Computed values

[MACE-MPA-0+D3(BJ) (machine-learned potential)] CdHgBe3Se5 in Imm2, -1.2% uniaxial strain along [100]: atomic volume = 20.9 A^3/atom